{"formula": "cubic InAl3P4", "sg": "P-43m", "case": "N substituting for P, ordered phase of the alloy", "xc": "hybrid DFT (HSE06)", "d_NN(N–Al) at q = 0 [Å]": 1.99, "Δr(N) from the lattice site, q = 0 [Å]": 0.05}